| formula | symmetry | system | functional | remark | result |
|---|---|---|---|---|---|
| In-Zn-O in the amorphous phase (In:Zn at. ratio 5:1) | - | O atom (bonded to 3 In; 3.66 Å from the defect) at an O vacancy holding two H (charge +2; as one H on metal and a hydroxyl; the missing O was bonded to 3 In; nearest metals In at 2.0 Å, In at 2.1 Å, In at 2.3 Å, Zn at 3.4 Å and In at 3.6 Å) | r²SCAN | not checked against measurements; a learned potential made the glass; without the cell's charged background, about 0.2 eV higher per unit of positive charge; with the core hole its sign may differ | initial-state ΔBE(O 1s) vs. the O mean in the defect-free film -0.47 eV; initial-state O 1s core-level binding energy shift relative to the same atom in the defect-free structure 0.10 eV |
| m-HfO₂ | - | (F_O + Ti_Hf) complex, charge 0, spin 1/2, on the O site with 3 Hf at a mean 2.08 Å, about C1 symmetry, nucleus: F with 2 Hf at 2.12 to 2.24 Å and 1 Ti at 2.21 Å, part of the defect, 2.21 Å from the atom with the most spin | HSE | in a test radical the isotropic part was over 25% off the all-electron value | principal fluorine-19 hyperfine coupling closest to zero -9.84 MHz; ¹⁹F principal hyperfine coupling constant (intermediate in magnitude) -13.1 MHz; principal value of A(¹⁹F) with the largest magnitude 24.6 MHz; core spin-polarization component of the ¹⁹F isotropic HFCC -4.81 MHz |
| Sc(N(CH3)2)3 adsorbed on Al/Sc-terminated Al3Sc(111) precovered with 6.9 CH3 per nm² | - | 2.03 nm² cell | rev-vdW-DF2 | - | Sc-N bond length of the adsorbed species 2.03 Å; C-N bond length of the adsorbed species 1.45 Å |
| gaseous CoCp(SMe2) | - | name: (cyclopentadienyl)(dimethyl sulfide)cobalt | ωB97M-V//ωB97X-D3(BJ) | not checked against measurements | vertical IE 5.93 eV; adiabatic ionisation potential (AIP) 5.86 eV |
| In-Ga-O in the amorphous phase (In:Ga at. ratio 1:5) | - | Ga atom (with a share of the trapped electrons; neighbours O at 1.86, 1.91 and 1.96 Å; nearest metal Ga at 2.42 Å; 1.7 Å from the defect) at an O vacancy (charge 0; the missing O was bonded to 3 Ga; nearest metals Ga at 1.7 Å, Ga at 2.2 Å, Ga at 2.2 Å, Ga at 3.4 Å and Ga at 3.5 Å) | r²SCAN | such values missed their lab check; a learned potential made the glass; includes a lasting rearrangement of the glass; the sign means little, as η is near 1 | quadrupole interaction constant C_Q of the ⁷¹Ga nucleus -17.9 MHz; asymmetry parameter of the nuclear quadrupole interaction 0.99 |
| Si4O5N2 on Si(001) | - | O vacancy (charge 0; 4.2 Å into the amorphous Si4O5N2 from the interface; nearest its centre are Si at 1.3 Å, Si at 1.4 Å and O at 2.3 Å) in a stack | PBEsol on HSE06 geometries | atoms' shifts narrowly missed their lab check; one small model of the interface | initial-state shift in the 1s binding energy of one nitrogen atom caused by the defect centered 3.4 Å away 0.04 eV; initial-state shift in the 2p binding energy of one silicon atom caused by the defect centered 3.6 Å away 0.03 eV; initial-state shift in the 2p binding energy of one silicon atom caused by the defect centered 3.9 Å away 0.03 eV |
| AlN(0001), with three F for every four top Al atoms | - | C atom (bonded to 3 H and In; C-In 2.11 Å) of intact adsorbed InMe3, coverage 1.00 per nm² | r2SCAN ΔSCF on r2SCAN+rVV10 geometries | its lab check passed, but had no case like this; the slab has an unscreened polarization field; partly dissociated, with a bond stretched by over 18%; the slab's own field lowers the top's lines by roughly 0.55 eV against the substrate's; at best metastable, as a reacted form is lower; a bond of the surface opens | C 1s binding energy (referenced to the vacuum level of the adsorbate-free surface, calibrated to one measured line) 290.65 eV |
| In-Ga-O in the amorphous phase (In:Ga at. ratio 2:1) | - | In atom (bonded to 5 O; 3.21 Å from the defect) at an O vacancy holding two H (charge +2; as one H on metal and a hydroxyl; the missing O was bonded to 1 In and 2 Ga; nearest metals Ga at 1.8 Å, Ga at 2.0 Å, In at 2.6 Å, In at 3.3 Å and In at 3.3 Å) | LAK on r2SCAN geometries | such values missed their lab check, which had only other elements; a learned potential made the glass; includes a lasting rearrangement of the glass | ¹¹⁵In quadrupolar coupling constant C_Q 149 MHz |
| conversion of adsorbed NH₃ to adsorbed NH₂ plus adsorbed hydrogen on Ru(0001) covered beforehand by 1.3 COD per nm² | - | 1.59 nm² cell, cod: 1,5-cyclooctadiene | optB88-vdW//rev-vdW-DF2 | not checked against measurements | ΔE_rxn (species adsorbed separately) -0.20 eV |
| monoclinic ZrO₂ | #14 | Se_O, on the O site with 4 Zr neighbours at a mean 2.21 Å, net spin 0 μB at charge +4 and 1 μB at charge +3, in a metastable form at charge +3 | DD-r2SCAN | it has rearranged away from the named sites; one charge is never the lowest (negative U); such values missed their lab check | emission FWHM at 0 K for electron capture in charge state +4 0.55 eV |
| non-crystalline In–Ga–Zn oxide with [In]:[Ga]:[Zn] = 1:3:2 | - | Ga atom (bonded to 5 O; 2.36 Å from the defect) at an O vacancy holding one H (charge +1; as H on metal; the missing O was bonded to 1 Ga and 3 Zn; nearest metals Zn at 1.9 Å, Zn at 1.9 Å, Ga at 2.4 Å, Zn at 3.0 Å and Ga at 3.4 Å) | r²SCAN | such values missed their lab check; a learned potential made the glass | quadrupole interaction constant C_Q of the ⁷¹Ga nucleus 27.7 MHz; asymmetry parameter of the nuclear quadrupole interaction 0.38 |
| O-assisted conversion of cod* into cyclo[CH₂CH₂CHCHCH₂CHCHCH]* + OH* on Ir(100) | - | cod: 1,5-cyclooctadiene | RPBE//rev-vdW-DF2 | not checked against measurements | ΔE_rxn (species adsorbed separately) -0.65 eV |